First-principles data

Sr4Ti3O10 in the Ruddlesden-Popper structure with 2 substitutional Pb on the Sr sublattice per 2-formula-unit cell, lowest-energy ordering found, relaxed to zero stress, SG P1, in-plane axes of the ideal Ruddlesden-Popper cell labeled a ≤ b
functional: DFT (PBEsol)
remark: not checked against measurements
unit cell parameter a: 3.882 angstrom
b lattice parameter: 3.910 angstrom
cell parameter along the c axis: 28.239 angstrom
formula unit volume Vfu: 214.24 Å³
average cation–anion–cation bond angle between linked octahedra: 171.4 degrees
largest cell-angle deviation Δθ_max from 90°: 1.4 degrees

zb-GaN with 4.17% As on the anion sublattice, variable-cell relaxation to zero stress, Ga48N46As2 supercell
functional: r2SCAN+rVV10
remark: not checked against measurements
a lattice parameter: 4.536 angstrom

rutile TiO2 with 1 Al for Ti and 1 interstitial H in 8 formula units, lowest arrangement found, (101) film clamped to the lattice of IrO2, space group P1, the ideal rutile cell's axes
functional: DFT (PBEsol)
remark: not checked against measurements; for one orientation of the dopants; the film keeps a shear from its dopants' order
unit cell parameter a: 4.686 angstrom
b lattice parameter: 4.413 angstrom
cell parameter along the c axis: 2.942 angstrom

rutile TiO2 with 1 Sb for Ti and 1 N for O in 16 formula units, lowest arrangement found, stress-free, space group Fmm2, the ideal rutile cell's axes a ≤ b
functional: r2SCAN+rVV10
remark: not checked against measurements
unit cell parameter a: 4.595 angstrom
b lattice parameter: 4.595 angstrom
cell parameter along the c axis: 2.968 angstrom
formula unit volume Vfu: 31.34 Å³
largest cell-angle deviation Δθ_max from 90°: 0.2 degrees

polar orthorhombic (Pca21) Hf0.25Zr0.75O2 with Ba on 3.12% of the cation sites and compensating vacancies on 1.56% of the O sites, unstressed, disorder represented by a single Zr24Hf7BaO63 quasirandom cell
functional: r2SCAN meta-GGA
remark: not checked against measurements
a lattice parameter: 5.299 angstrom
unit-cell parameter b: 5.064 angstrom
unit-cell edge c: 5.117 angstrom

polar orthorhombic (Pca21) ZrO2 with Si on 3.12% of the cation sites and Ce on 3.12% of the cation sites, unstressed, disorder represented by a single Zr30SiCeO64 quasirandom cell
functional: r2SCAN meta-GGA
remark: not checked against measurements
a lattice parameter: 5.309 angstrom
unit-cell parameter b: 5.073 angstrom
unit-cell edge c: 5.099 angstrom

layered hexagonal phase of GaN containing zinc at 12.5% and tungsten at 4.17% of the cation sites, constrained to stay flat, unstressed, disorder represented by a single Ga40Zn6W2N48 quasirandom cell
functional: r2SCAN+rVV10
remark: not checked against measurements
a lattice parameter: 3.316 angstrom
unit-cell edge c: 4.729 angstrom

Al0.67Sc0.33N with 8.33% of anion sites occupied by As, in the layered hexagonal form held flat, unstressed, disorder represented by a single Al32Sc16N44As4 quasirandom cell
functional: DFT-LDA
remark: not checked against measurements
a lattice parameter: 3.481 angstrom
unit-cell edge c: 4.327 angstrom

perovskite CaTiO3 with 1 K for Ca and 1 Nb for Ti in 8 formula units, one quasi-random cell, stress-free, space group P1, pseudocubic axes a ≤ b ≤ c
functional: DFT (PBEsol)
remark: not checked against measurements
unit cell parameter a: 3.823 angstrom
b lattice parameter: 3.828 angstrom
cell parameter along the c axis: 3.842 angstrom
formula unit volume Vfu: 56.24 Å³

Mg/Ti co-doped zinc-blende Al0.75Sc0.25N (8.33% Mg and 8.33% Ti, as fractions of cation sites), unstressed, disorder represented by a single Al28Sc12Ti4Mg4N48 quasirandom cell
functional: r2SCAN meta-GGA
remark: not checked against measurements
a lattice parameter: 4.542 angstrom

Sr5Ti4O13 in the Ruddlesden-Popper structure with 1 substitutional Hf on the Ti sublattice per 2-formula-unit cell, zero-stress geometry, space group C2, axes taken from the ideal Ruddlesden-Popper cell, a ≤ b
functional: DFT-LDA
remark: not checked against measurements
unit cell parameter a: 3.863 angstrom
b lattice parameter: 3.863 angstrom
cell parameter along the c axis: 35.796 angstrom
formula unit volume Vfu: 267.15 Å³
average cation–anion–cation bond angle between linked octahedra: 172.7 degrees

layered hexagonal phase of AlN containing calcium at 8.33% and titanium at 8.33% of the cation sites, constrained to stay flat, εxx = εyy = 0% referred to the wurtzite phase's (0001) plane, one SQS realization, Al40Ca4Ti4N48
functional: DFT (PBEsol)
remark: not checked against measurements
a lattice parameter: 3.187 angstrom
unit-cell edge c: 4.461 angstrom

iron-doped GaN, hexagonal BN-like polymorph with planarity enforced, 4.17% cation-site doping, unstressed, disorder represented by a single Ga46Fe2N48 quasirandom cell
functional: DFT (PBEsol)
remark: not checked against measurements
a lattice parameter: 3.310 angstrom
unit-cell edge c: 4.716 angstrom

layered hexagonal (held flat) Al0.67Sc0.33N with P on 4.17% of the anion sites, stress-free, one quasi-random Al32Sc16P2N46 cell
functional: r2SCAN+rVV10
remark: not checked against measurements
a lattice parameter: 3.475 angstrom
unit-cell edge c: 4.292 angstrom

cubic rocksalt (B1) Zn0.67Mg0.33O doped with aluminum on 4.17% of the cation sites, charge-balanced by vacancies on 2.08% of the cation sites, unstressed, disorder represented by a single Zn29Mg16Al2O48 quasirandom cell
functional: r2SCAN+rVV10
remark: not checked against measurements
a lattice parameter: 4.223 angstrom

zinc blende Al0.75Sc0.25N with Mg on 2.08% of the cation sites and Zr on 2.08% of the cation sites, stress-free, one quasi-random Al34Sc12ZrMgN48 cell
functional: r2SCAN meta-GGA
remark: not checked against measurements
a lattice parameter: 4.516 angstrom